Relaxed structures from a DFT study of N on O's site in LaAlO3 (R-3c)

They can include metastable forms, forms that only their symmetry keeps from distorting, and reference structures, such as a clean host or a free molecule. Many lattices were held, and may come from another functional. Learned potentials proposed many of the starting structures, and made any amorphous part.

A supercell with the defect (16 Al, 16 La, 1 N and 47 O atoms, charge +3), relaxed in r2SCAN:
80
Lattice="0 -6.1994 8.7408 -5.3688 3.0997 8.7408 -5.3688 -3.0997 -8.7408" pbc="T T T"
La -5.324 -3.065 -5.366
O -5.307 -4.664 -3.291
O -6.811 -2.449 -3.286
O -4.126 -2.272 -3.321
Al -5.42 -3.136 -2.207
La -2.908 -1.696 -1.209
La -5.316 -6.103 -1.078
O -6.702 -3.958 -1.109
O -4.033 -3.864 -1.107
La -7.946 -1.588 -1.125
O -5.474 -1.574 -1.113
N -1.343 -0.172 -0.185
Al -5.355 -0.002 -0.006
O -6.744 -5.565 1.038
O -2.498 -2.978 1.019
O -5.093 -7.705 1.136
O -4.046 -5.244 1.144
O -7.917 -3.126 1.122
La -5.414 -3.125 1.119
O -4.084 -0.889 1.117
O -6.796 -0.668 1.056
O -9.523 -0.981 1.187
Al -5.346 -6.185 2.198
Al -8.041 -1.561 2.205
Al -2.821 -1.64 2.264
O -1.239 -2.141 3.152
O -2.759 -0.005 3.174
O -6.634 -7.104 3.255
O -3.944 -6.828 3.325
O -5.548 -4.653 3.268
La -2.694 -4.692 3.306
La -8.044 -4.645 3.297
O -3.961 -2.509 3.309
O -9.284 -2.446 3.345
O -6.614 -2.188 3.272
O -8.149 0.023 3.26
La -5.401 0.003 3.263
Al -10.73 -3.102 4.372
Al -5.384 -3.128 4.366
Al -8.038 1.55 4.376
O -7.915 -6.197 5.437
La -5.397 -6.189 5.437
O -4.139 -4.049 5.444
O -1.437 -3.779 5.445
La -8.068 -1.597 5.436
O -2.537 -6.23 5.509
O -9.488 -3.987 5.526
O -6.805 -3.747 5.451
O -5.193 -1.608 5.454
La -2.664 -1.585 5.474
O -6.764 0.637 5.464
O -4.14 0.912 5.507
Al -2.769 -4.646 6.523
Al -5.391 -0.135 6.459
Al -8.027 -4.653 6.556
O -9.218 -5.593 7.64
O -6.594 -5.314 7.616
La -5.39 -3.128 7.626
O -2.869 -3.046 7.585
O -6.658 -0.867 7.617
O -3.946 -5.515 7.687
O -1.283 -5.211 7.669
O -8.155 -3.119 7.697
O -4.042 -0.531 7.698
O -5.88 1.879 7.876
Al -8.036 -1.532 8.745
Al -2.694 -1.542 8.737
Al -10.309 -6.039 8.894
O -4.06 -2.26 9.832
La -7.895 -4.564 9.883
O -5.276 -4.644 9.856
La -2.78 -4.555 9.865
O -6.739 -2.373 9.854
La -5.353 -0.093 9.86
Al -5.351 -3.081 10.947
O -6.633 -3.954 12.035
O -3.962 -3.781 12.019
O -5.466 -1.542 12.031
Al -2.68 -4.647 13.098
La -5.355 -3.082 14.151

A supercell with the defect (16 Al, 16 La, 1 N and 47 O atoms, charge +3), relaxed in HSE06:
80
Lattice="0 -6.1994 8.7408 -5.3688 3.0997 8.7408 -5.3688 -3.0997 -8.7408" pbc="T T T"
La -5.321 -3.066 -5.36
O -5.283 -4.665 -3.288
O -6.825 -2.474 -3.286
O -4.137 -2.251 -3.318
Al -5.417 -3.136 -2.205
La -2.911 -1.683 -1.201
La -5.308 -6.095 -1.073
O -6.69 -3.974 -1.106
O -4.021 -3.848 -1.109
La -7.942 -1.594 -1.13
O -5.489 -1.571 -1.118
N -1.335 -0.132 -0.214
O -6.756 -5.598 1.03
O -2.475 -2.971 1.014
O -6.819 -0.648 1.047
O -5.053 -7.707 1.14
O -4.061 -5.22 1.145
O -7.891 -3.133 1.13
La -5.415 -3.125 1.124
O -4.104 -0.915 1.118
O -9.55 -1.014 1.192
Al -5.346 -6.187 2.198
Al -8.042 -1.562 2.205
Al -2.822 -1.645 2.266
O -1.224 -2.114 3.148
O -2.789 -0.002 3.165
O -6.617 -7.13 3.255
O -3.931 -6.802 3.331
O -5.582 -4.651 3.263
La -2.693 -4.697 3.31
La -8.047 -4.646 3.299
O -3.943 -2.538 3.311
O -6.595 -2.157 3.27
O -8.176 0.026 3.255
La -5.4 0.007 3.261
O -9.264 -2.468 3.357
Al -10.73 -3.103 4.374
Al -5.385 -3.129 4.365
Al -8.038 1.549 4.378
O -7.889 -6.2 5.437
La -5.399 -6.193 5.434
O -4.158 -4.081 5.441
O -1.457 -3.756 5.433
O -6.824 -3.722 5.447
La -8.069 -1.594 5.436
O -2.51 -6.233 5.513
O -9.508 -4.014 5.534
O -5.16 -1.616 5.46
La -2.657 -1.589 5.474
O -6.779 0.605 5.463
O -4.158 0.931 5.499
Al -2.772 -4.645 6.521
Al -5.385 -0.14 6.455
Al -8.028 -4.655 6.558
O -9.199 -5.622 7.649
O -6.579 -5.289 7.612
La -5.392 -3.128 7.62
O -2.901 -3.037 7.574
O -6.64 -0.882 7.622
O -3.936 -5.529 7.692
O -1.279 -5.185 7.664
O -8.177 -3.119 7.701
O -4.032 -0.5 7.702
O -5.917 1.92 7.856
Al -5.359 -6.201 8.734
Al -8.037 -1.529 8.746
Al -2.695 -1.543 8.737
Al -10.3 -6.046 8.902
O -4.071 -2.248 9.828
La -7.886 -4.561 9.883
O -5.261 -4.647 9.86
La -2.787 -4.554 9.861
O -6.751 -2.387 9.858
La -5.358 -0.101 9.86
Al -5.35 -3.08 10.947
O -6.62 -3.973 12.038
O -3.945 -3.757 12.016
O -5.487 -1.539 12.029
Al -2.68 -4.649 13.094
La -5.356 -3.081 14.149

A supercell with the defect (16 Al, 16 La, 1 N and 47 O atoms, charge +3), relaxed in PBEsol:
80
Lattice="0 -6.1994 8.7408 -5.3688 3.0997 8.7408 -5.3688 -3.0997 -8.7408" pbc="T T T"
La -5.32 -3.065 -5.365
O -5.277 -4.661 -3.294
O -6.829 -2.474 -3.283
O -4.143 -2.243 -3.321
Al -5.418 -3.136 -2.207
La -2.916 -1.685 -1.206
La -5.309 -6.095 -1.072
O -6.688 -3.98 -1.108
O -4.021 -3.852 -1.113
La -7.94 -1.594 -1.129
O -5.491 -1.573 -1.115
N -1.354 -0.139 -0.2
Al -2.669 -4.627 0.006
O -6.76 -5.606 1.027
O -2.467 -2.968 1.006
O -6.826 -0.64 1.042
O -5.038 -7.701 1.131
O -7.881 -3.134 1.132
La -5.413 -3.122 1.125
O -4.111 -0.917 1.122
O -4.066 -5.206 1.151
O -9.557 -1.028 1.199
Al -5.348 -6.186 2.196
Al -8.041 -1.562 2.205
Al -2.815 -1.641 2.261
O -1.217 -2.111 3.149
O -6.614 -7.141 3.249
O -2.798 -0.001 3.172
O -3.931 -6.795 3.331
O -5.597 -4.651 3.264
La -2.693 -4.697 3.309
La -8.05 -4.647 3.297
O -3.935 -2.55 3.31
O -6.585 -2.144 3.268
O -8.184 0.026 3.255
La -5.399 0.009 3.264
O -9.255 -2.477 3.36
Al -10.731 -3.102 4.373
Al -5.386 -3.126 4.364
Al -8.039 1.55 4.378
O -7.879 -6.191 5.425
La -5.401 -6.194 5.433
O -4.166 -4.088 5.44
O -1.458 -3.752 5.439
O -6.831 -3.705 5.448
La -8.072 -1.59 5.436
O -2.5 -6.232 5.514
O -9.515 -4.016 5.539
O -5.144 -1.61 5.459
La -2.657 -1.587 5.471
O -6.784 0.602 5.463
O -4.16 0.946 5.503
Al -2.772 -4.644 6.522
Al -5.385 -0.13 6.462
Al -8.029 -4.653 6.555
O -9.195 -5.642 7.634
O -6.573 -5.286 7.604
La -5.393 -3.126 7.618
O -2.911 -3.037 7.57
O -6.638 -0.893 7.621
O -3.929 -5.536 7.695
O -1.276 -5.178 7.672
O -8.187 -3.126 7.71
O -4.027 -0.492 7.709
O -5.923 1.894 7.862
Al -5.359 -6.2 8.733
Al -2.696 -1.543 8.736
Al -10.303 -6.054 8.898
O -4.073 -2.246 9.828
La -7.887 -4.562 9.882
O -5.259 -4.645 9.856
La -2.791 -4.554 9.86
O -6.755 -2.388 9.861
La -5.359 -0.101 9.86
Al -5.352 -3.08 10.947
O -6.618 -3.979 12.037
O -3.945 -3.754 12.015
O -5.493 -1.54 12.032
Al -2.681 -4.649 13.093
La -5.356 -3.078 14.15

A supercell with the defect (16 Al, 16 La, 1 N and 47 O atoms, charge +3), relaxed in RPBE:
80
Lattice="0 -6.1994 8.7408 -5.3688 3.0997 8.7408 -5.3688 -3.0997 -8.7408" pbc="T T T"
La -5.327 -3.065 -5.376
O -5.286 -4.659 -3.3
O -6.828 -2.465 -3.284
O -4.142 -2.247 -3.324
Al -5.422 -3.136 -2.211
La -2.917 -1.691 -1.212
La -5.315 -6.101 -1.075
O -6.694 -3.98 -1.113
O -4.026 -3.858 -1.115
La -7.948 -1.592 -1.125
O -5.49 -1.576 -1.11
N -1.355 -0.185 -0.162
Al -2.67 -4.629 0.004
O -6.755 -5.594 1.03
O -2.472 -2.965 1
O -6.819 -0.642 1.047
O -5.058 -7.701 1.13
O -7.888 -3.127 1.124
La -5.411 -3.119 1.12
O -4.102 -0.903 1.12
O -4.061 -5.209 1.153
O -9.546 -1.009 1.196
Al -5.348 -6.181 2.196
Al -8.04 -1.559 2.204
Al -2.813 -1.638 2.255
O -1.219 -2.119 3.142
O -6.621 -7.133 3.245
O -2.781 -0.002 3.171
O -3.934 -6.801 3.327
O -5.588 -4.651 3.269
La -2.691 -4.692 3.307
La -8.05 -4.646 3.295
O -3.938 -2.54 3.305
O -6.59 -2.152 3.267
O -8.178 0.025 3.258
La -5.396 0.009 3.264
O -9.262 -2.472 3.351
Al -10.73 -3.101 4.372
Al -5.385 -3.123 4.364
Al -8.04 1.552 4.375
O -7.885 -6.186 5.421
La -5.399 -6.192 5.434
O -4.157 -4.074 5.442
La -8.072 -1.588 5.434
O -2.506 -6.228 5.512
O -9.508 -4.005 5.536
O -1.448 -3.758 5.451
O -6.823 -3.705 5.454
O -5.15 -1.6 5.45
La -2.661 -1.584 5.47
O -6.779 0.617 5.465
O -4.153 0.944 5.511
Al -2.771 -4.647 6.525
Al -5.389 -0.125 6.464
Al -8.029 -4.651 6.554
O -9.208 -5.637 7.624
O -6.581 -5.294 7.606
La -5.392 -3.124 7.622
O -2.897 -3.047 7.581
O -6.647 -0.897 7.612
O -3.934 -5.537 7.689
O -1.275 -5.209 7.693
O -8.186 -3.131 7.714
O -4.032 -0.504 7.707
O -5.9 1.853 7.879
Al -5.359 -6.199 8.733
Al -2.695 -1.543 8.737
Al -10.309 -6.048 8.892
O -4.069 -2.244 9.833
La -7.893 -4.565 9.882
O -5.261 -4.641 9.851
La -2.784 -4.556 9.866
O -6.752 -2.38 9.86
La -5.357 -0.092 9.858
Al -5.353 -3.079 10.946
O -6.622 -3.975 12.035
O -3.952 -3.764 12.017
O -5.49 -1.542 12.036
Al -2.68 -4.646 13.096
La -5.356 -3.08 14.153
